HSE06 run on SiC (P42/mnm, #136) (remark: doubtful: it includes the strain energy of another functional's geometry) finished: ΔH_f = -0.22 eV atom⁻¹ [measured: SiC (β, cubic, F-43m): formation enthalpy = -65.3 kJ/mol (298 K)]
MACE-MPA-0 (machine-learned potential) run on LaYMn2Co2P4 (C222, #21) finished: ΔH_f = -1.00 eV atom⁻¹
MS-B86bl run on Sr2LuWO6 (C2/m, #12) finished: ΔH_f = -2.70 eV atom⁻¹
HSE06 run on Hf2GaGe3 (R-3m, #166) (remark: doubtful: it includes the strain energy of another functional's geometry) finished: ΔH_f = 0.03 eV atom⁻¹
rMS-RPBEl run on VW2CN2 (Amm2, #38) (remark: doubtful: it includes the strain energy of another functional's geometry) finished: ΔH_f = -0.26 eV atom⁻¹
OFR2 run on CsRbAu2Te2Se4 (C2, #5) finished: ΔH_f = -0.50 eV atom⁻¹
r2SCAN+SOC run on TaNb2WP4 (Pmm2, #25) finished: ΔH_f = -0.91 eV atom⁻¹
LDA run on TiZr2Zn3 (P4/mmm) finished: ΔH_f = -0.28 eV atom⁻¹
r2SCAN+rVV10 run on SrAgZn (P4/nmm, #129) finished: ΔH_f = -0.20 eV atom⁻¹
HSE06 run on AlInPSb (Cm, #8) finished: ΔH_f = -0.35 eV atom⁻¹
PBEsol run on ZnCuP (P-62m, #189) finished: ΔH_f = -0.02 eV atom⁻¹
PBEsol run on Y2Ni2Cu (Immm, #71) finished: ΔH_f = -0.38 eV atom⁻¹
r²SCAN run on CaRuSi2 (P4/mmm, #123) finished: ΔH_f = -0.38 eV atom⁻¹
PBEsol run on SnMg3O4 (P-4m2) finished: ΔH_f = -2.13 eV atom⁻¹
HSE06+D3(BJ) run on TiZrSnS6 (Cm, #8) finished: ΔH_f = -1.31 eV atom⁻¹
MACE-MPA-0 (machine-learned potential) run on B4P3Sb (P3m1, #156) finished: ΔH_f = -0.07 eV atom⁻¹